Simulation summary

[r2SCAN+rVV10] alpha-cristobalite SiO2 (101) surface carrying 4.9 × 10¹⁴ single silanols/cm², band of the O-H stretch of hydrogen-bonded OH bonded to Si (the higher in wavenumber of 2 such; one mode per cell) at the reacting site after the step Si-O-H* + HfCl4 → Si-O-HfCl3* + HCl (earlier: SiCl4 binds at O-H and loses Cl as HCl, then H2O replaces the grafted group's Cl with OH, releasing HCl (three times)), 1.6 nm² surface cell (remark: the product may have lower forms): mean length of the stretching bonds = 0.974 Å, Cartesian force constant between the bond's two atoms (along the bond) = 43.6 eV/Å², hydrogen-bond length from H to O = 1.93 Å